{"compound": "IrPdBaSi2", "space_group": "I-4m2, tetragonal", "method": "DFT (PBEsol)", "formation energy per atom [eV atom⁻¹]": -0.73}
{"compound": "ThCs2Br6", "space_group": "Fm-3m, cubic", "method": "HSE06 hybrid DFT", "formation energy per atom [eV atom⁻¹]": -2.07}
{"compound": "GeSc2Te4", "space_group": "R-3m", "method": "DFT-LDA", "formation energy per atom [eV atom⁻¹]": -0.29}
{"compound": "Ti2PSn", "space_group": "P63/mmc, hexagonal", "method": "PET-MAD-S 1.6 (machine-learned potential)", "formation energy per atom [eV atom⁻¹]": -0.90}
{"compound": "CaSrNI", "space_group": "P-6m2, hexagonal", "method": "PET-OMat-S (machine-learned potential)", "formation energy per atom [eV atom⁻¹]": -1.20}
{"compound": "Ba2MgB2O6", "space_group": "R-3m", "method": "HSE06 hybrid DFT", "remark": "doubtful: it includes the strain energy of another functional's geometry", "formation energy per atom [eV atom⁻¹]": -2.91}
{"compound": "LaAuAl", "space_group": "P-6m2", "method": "rev-vdW-DF2", "formation energy per atom [eV atom⁻¹]": -0.74}
{"compound": "VGaMg2O6", "space_group": "R3, rhombohedral", "method": "RPA@r²SCAN", "remark": "doubtful: it includes the strain energy of another functional's geometry", "formation energy per atom [eV atom⁻¹]": -2.56}